First-principles data

Within DFT (PBEsol), a (0001)-oriented surface of Cr-Sn compound CrSn2 (P6222, No. 180) (5.0 Å thick layer) is found to have a density of states within about 0.2 eV of the Fermi level of 0.636 states/eV per atom, a spin polarisation near the Fermi level of -1.17 % and a largest spin moment on one atom of 3.264 μB.
TeSe5 (C2, No. 5) was studied in DFT (PBEsol), where its shortest distance between two atoms equals 2.438 Å.
A neutral Al vacancy (site 2 of 4) in TiMoAl4 (Amm2) (under -1% of biaxial strain in the (010) plane (on the ordered crystal's own axes), 36-atom cell) was studied in DFT-LDA, where its density of states within about 0.4 eV of the Fermi level equals 0.606 states/eV per atom.
Within DFT (PBE), a (10-10)-oriented surface of δ-AuSn (P63/mmc, No. 194) (11.5 Å thick layer) is found to have a density of states within about 0.2 eV of the Fermi level of 0.528 states/eV per atom.